compound & space group & system & method & remark & result \\
\hline
dissociation of adsorbed SiF$_{2}$(CH$_{3}$)$_{2}$ into adsorbed SiF(CH$_{3}$)$_{2}$ and F on Mo(110) & - & - & rev-vdW-DF2 & this method missed its lab check & intrinsic activation energy of the surface step, from the adsorbed reactant 0.52 eV; transition-state energy relative to the gas-phase reactant 0.07 eV \\
surface step CH$_{2}$CHC(O)CHCCHC* + O* → CHCHC(O)CHCCHC* + OH* on the (0001) face of ruthenium & - & - & optB88-vdW//rev-vdW-DF2 & not checked against measurements & ΔE$_{rxn}$ (species adsorbed separately) 0.54 eV \\
an extra N atom in amorphous Ta36Si14N50 & - & mean over cells, most stable site half filled in equilibrium with ideal N2 gas & RPBE on rescaled r2SCAN geometries & not checked against measurements; the glass itself settled at a site, which makes this unsure; a cell of the glass isn't fully settled; a learned potential made the glass & base-10 logarithm of the gas pressure in bar at 25 °C -29.1; base-10 logarithm of the gas pressure in bar at 100 °C -21.4; base-10 logarithm of the gas pressure in bar at 400 °C -7.7 \\
orthorhombic Pd$_{2}$B & Pnnm, No. 58 & - & rev-vdW-DF2 & not checked against measurements; counts from a falsely ferromagnetic state of an element & enthalpy of formation at 298 K (harmonic approximation) -0.269 eV atom⁻¹ \\